Calculated properties

compound & space group & case & theory & remark & result & expt. \\
\hline
NbAu$_{2}$Ag(11-20) slab & R3m & 8.7 Å film & HSE06 & - & workfunction 4.37 eV & - \\
Ag$_{4}$ZnIn$_{2}$ & C2/m & - & HSE06 & - & calculated band gap 0.00 eV & - \\
AuAgSn$_{2}$ & P2$_{1}$/m & - & PBEsol & - & lowest zone-center optical phonon frequency (negative if imaginary) 33.32 1/cm & - \\
cristobalite SiO$_{2}$ & P4$_{1}$2$_{1}$2 & cadmium-for-silicon substitution, 1 in 8 & r2SCAN+rVV10 & - & calculated largest energy gap near the Fermi level 4.790 eV; calculated highest occupied to lowest unoccupied eigenvalue gap 0.361 eV & undoped SiO2 (phase not stated): band gap 9.0 eV (300 K) \\
Zr$_{6}$RuBi$_{2}$ & P31m & sodium-for-zirconium substitution (14-fold site), 1 in 18 & r2SCAN+SOC & doubtful: it includes the strain energy of another functional's geometry & substitution energy E$_{sub}$ 1.64 eV & - \\
FrRb$_{3}$Se$_{2}$ & P-4m2 & neutral missing francium atom, 24-atom cell & LDA & - & calculated largest energy gap near the Fermi level 1.452 eV; calculated highest occupied to lowest unoccupied eigenvalue gap 0.000 eV & - \\
CaYPt$_{4}$Sn$_{2}$ & P-6m2 & - & r2SCAN-L & - & DOS within ~0.4 eV of E$_{F}$ 0.481 states/eV per atom & - \\
SrAg$_{2}$S$_{2}$(0001) slab & P-3m1 & 6.9 Å film & HLE17 & - & ionization potential 5.68 eV & - \\
Ti$_{4}$AuAsN$_{2}$ & P-6m2 & tin-for-arsenic substitution, 1 in 4 & r2SCAN+SOC & - & DOS within ~0.4 eV of E$_{F}$ 0.537 states/eV per atom & - \\
Ta$_{3}$Al$_{2}$C & P4$_{1}$32 & rhodium-for-aluminum substitution, 1 in 8 & PET-MAD-S 1.6 (machine-learned potential) & - & substitution energy E$_{sub}$ -0.59 eV & - \\
Ag$_{2}$HgGeS$_{2}$Te$_{2}$ & Fmm2 & - & r2SCAN & - & DOS within ~0.4 eV of E$_{F}$ 0.095 states/eV per atom & - \\
barite (BaSO$_{4}$) & - & - & optB88-vdW & doubtful: it includes the strain energy of another functional's geometry & formation energy per atom -2.40 eV/atom & formation enthalpy -1473.2 kJ/mol (298 K) \\